Calculated properties

1. (112̄0)-oriented Zn₄S₃Te surface [R3m], 9.8 Å thick film: r²SCAN+D3(BJ)-ATM E_surf 0.45 J/m²
2. (101̄0)-oriented Hf₄In₂BN surface [P3̄m1], 5.8 Å thick film: HSE06 (remark: doubtful: it includes the strain energy of another functional's geometry) E_surf 2.13 J/m²
3. (112̄0)-oriented LaRhP surface [P6₃/mmc], 6.1 Å thick film: PET-OMat-S (machine-learned potential) E_surf 1.22 J/m²
4. (110)-oriented MoGeSi surface [P4/mmm], 9.2 Å thick film: r2SCAN E_surf 2.03 J/m²